Simulation summary

wz-GaN with Sc on 41.7% of all cation sites, added plane by plane to adjacent (0001) layers, single-domain configuration, supercell of Ga₂₈Sc₂₀N₄₈, σij = 0 for all components | r2SCAN+rVV10 (remark: not checked against measurements) | second-order elastic constant C11: 279 GPa | second-order elastic constant C12: 124 GPa | second-order elastic constant C13: 119 GPa | second-order elastic constant C33: 265 GPa | second-order elastic constant C44: 60 GPa
a-SiO₂ (1.4 free OH nm⁻²), etch step (*O)3Si(OH) + HCl(g) → (*O)2SiCl(OH) + *OH (HCl breaking the Si-O back bond), initial d(Si-O) = 1.62, 1.64, 1.64, 1.66 Å at the reacting Si, 1.66 Å bond broken, cell area 1.45 nm² | r2SCAN+rVV10 (remark: one patch of a glass that a learned potential made; one site of one small amorphous model; other bonds change too; the surface is metastable, as it has a lower form) | dipole change Δμ per cell along the outward surface normal (TS minus starting surface): -0.23 e Å | change in outward dipole moment per cell from the initial surface to the adsorbed products: -0.05 e Å
rhodium aluminide (RhAl) (Pm3̄m, no. 221), (1 1 1) surface, outer planes as cut: Rh/Al/Rh/Al at depths of 0.0/0.9/1.7/2.6 Å | rev-vdW-DF2 (remark: not checked against measurements) | vacuum work function: 4.91 eV
an adlayer of Cp on Mo(111), 1.55 nm² cell | rev-vdW-DF2 | φ (coverage 0.6 nm⁻²): 4.07 eV | q_Bader per adsorbate (average, 0.6 nm⁻²): -0.46 e | φ (coverage 1.3 nm⁻²): 3.88 eV | q_Bader per adsorbate (average, 1.3 nm⁻²): -0.67 e | φ (coverage 1.9 nm⁻²): 3.73 eV | q_Bader per adsorbate (average, 1.9 nm⁻²): -0.75 e
HfRuP (P-62m), (10-11) top surface, current along [-12-10], single crystal with fully diffuse surfaces | PBEsol + a Boltzmann size-effect model (remark: not checked against measurements; its bulk resistivity comes from a calculation that missed its lab check; the lattice has imaginary phonons at 295 K in one or more functionals; the mean free path is too short for Boltzmann transport to be reliable) | resistivity of a 5 nm wide square wire at 295 K: 504 μΩ cm | resistivity of a 10 nm wide square wire at 295 K: 462 μΩ cm | resistivity of a 20 nm wide square wire at 295 K: 443 μΩ cm
atomic hydrogen on Ni-terminated delta-Ni₂Si(100) (axes b < a < c), 1.05 nm² of surface per periodic cell | RPBE//rev-vdW-DF2 (remark: not checked against measurements; the surface itself rearranges; at best metastable in rev-vdW-DF2) | average formation energy per adsorbed species at 23.9 per square nanometre, relative to H₂ in the gas phase: 0.25 eV
gas-phase dissociative ionization e⁻ + Rh(thd)(CO)2 → Rh(CO)2 + thd⁺ (rearranged) + 2 e⁻, thd: 2,2,6,6-tetramethyl-3,5-heptanedionato | ωB97M-V//ωB97X-D3(BJ) (remark: not checked against measurements) | thermochemical onset at 0 K: 10.25 eV
gas-phase DI channel e⁻ + CFCl₂I → 2e⁻ + CFClI⁺ + Cl | ωB97M-V//ωB97X-D3(BJ) | thermochemical onset at 0 K: 11.03 eV
Ce-substituted Pca2₁ Hf₀.₅Zr₀.₅O₂, 18.8% of cation sites, fully relaxed, one Hf₁₃Zr₁₃Ce₆O₆₄ special quasirandom structure (SQS), single-domain, x_1 along the long axis and x_3 along P, with P referenced to fluorite | DFT-r2SCAN (remark: not checked against measurements) | second-order elastic constant C11: 328 GPa | second-order elastic constant C22: 386 GPa | second-order elastic constant C33: 380 GPa | second-order elastic constant C23: 139 GPa | second-order elastic constant C13: 112 GPa | second-order elastic constant C12: 138 GPa
gas-phase dissociation InMe2(CF3) → InMe2 + CF3 | ωB97M-V//ωB97X-D3(BJ) (remark: not checked against measurements) | D_0: 2.90 eV
Al₃Ni intermetallic (Pnma, no. 62), Ni on the Al site, crystallographic Al site with multiplicity 4 and Wyckoff letter c | RPBE + dilute-defect thermodynamics (remark: not checked against measurements) | effective E_f of the defect in stoichiometric material at low T: 1.29 eV
N-doped amorphous Ga-Zn-O (one N_O, Ga:Zn = 2:1), site: O, original bonds: O–Ga 1.84 Å, O–Ga 1.86 Å, O–Ga 1.87 Å | DFT-r2SCAN (remark: a learned potential made the glass; not checked against measurements, and a related check on crystals missed; a single hole may be bound too weakly; one site in one model) | effective Hubbard correlation energy U of the defect: 0.13 eV
clean Si(001)-2×1, with its top layer of Sb, neutral In atom on Si's site, 2.36 nm² cell | r2SCAN+rVV10 (remark: this method missed its lab check) | energy change on moving the atom from the ninth to the second layer: -0.75 eV | energy of the atom in the third layer between the dimer rows relative to the ninth layer: -0.50 eV | E(layer 4, between dimer rows) − E(layer 9): -0.32 eV | energy of the atom in the fourth layer under a dimer row relative to the ninth layer: 0.15 eV | ΔE_seg (L9 → L6), <0 favourable: -0.04 eV
TaN (P-6m2), interstitial Ag | RPBE on r2SCAN geometries (remark: not checked against measurements; a lower, disordered structure isn't counted; it pushes an atom of N off its site) | Ag defect formation energy (reference: elemental bulk Ag): 13.63 eV
the reaction CH2CHCH2* → CH2CCH2* + H* on Cu(111) | r2SCAN+rVV10//rev-vdW-DF2 (remark: not checked against measurements) | energy change of the surface reaction, each species adsorbed on its own: 0.82 eV
anatase TiO₂ co-doped with 1 La and 1 Ta on Ti sites per 8 formula units, stress-free P1 cell, most stable atomic arrangement found, axes from the ideal anatase lattice (a ≤ b), evaluated for a single domain at 0 K with strain clamped | r2SCAN+rVV10 with PBEsol's Born charges and ε∞ (remark: this method missed its lab check; the cell is polar, so this may be a frozen ferroelectric's response) | dielectric constant along a between fields of ±1 MV/cm: 44.8 | induced dipole moment per unit volume along a at 1 MV/cm (stiffer bias polarity): 3.73 μC/cm² | dielectric energy density under 1 MV/cm applied in the less polarizable sense along a: 1.85 J/cm³ | ΔPa at E = 1 MV/cm (softer polarity): 4.03 μC/cm² | a-axis stored energy density U at 1 MV/cm for the softer polarity: 2.05 J/cm³